First-principles data

PET-MAD-S 1.6 (machine-learned potential) gives orthorhombic tungsten arsenide WAs2 [No. 36] a wavenumber of the lowest-lying optical phonon at the Brillouin zone centre (negative if imaginary) of 126.7 cm⁻¹.
HSE06 gives monoclinic WSn2S3Te2Se [No. 8] a calculated band-gap energy of 0.00 eV.
OFR2 gives rhombohedral BaCoZnAl intermetallic [No. 160] (+1.5% (11-20) biaxial strain) a density of states within about 0.2 eV of the Fermi energy of 0.792 states/eV per atom and an average electron speed at the Fermi level of 3.132 10⁵ m/s.
r²SCAN-L predicts that ZrCu4Cd [F-43m] has a formation enthalpy of -0.15 eV per atom.
RPA@r²SCAN predicts that hexagonal strontium silver arsenide SrAgAs [No. 187] has a formation enthalpy of -0.82 eV per atom.
r²SCAN+D3(BJ) predicts that orthorhombic CsMg3CdBi3 intermetallic [No. 25] has a volume of 33.1 Å³/atom.
PBEsol gives monoclinic scandium niobium oxide ScNb2O6 [No. 4] (+1% [100] uniaxial strain) a density of states within about 0.4 eV of the Fermi energy of 0.396 states/eV per atom, an energy difference ΔE with respect to the unstrained lattice of 0.492 meV per atom and an axial stress under uniaxial loading (tensile positive) of 1.498 GPa.
PBEsol predicts that rhombohedral Hf3ZrCN2 [No. 160] has a formation enthalpy of -1.41 eV per atom.
HSE06 predicts that orthorhombic cadmium mercury selenide Cd3Hg2Se5 [No. 44] has a calculated band-gap energy of 0.79 eV.
WC predicts that Pd8Cu [I4/mmm] has a volume of 14.3 Å³/atom.
r²SCAN+D3(BJ) predicts that ScGaCl6 [C2] has a formation enthalpy of -1.89 eV per atom.
r2SCAN gives tetragonal TiW2Re4 intermetallic [No. 107] a density of 18.05 g/cm^3, an avg. NN distance rNN of 2.668 Å, a lattice parameter along the a axis of 3.105 Å, a cell length c of 22.13 Å and a ⟨d⟩ from the Ti site to its 8 NNs of 2.715 Å.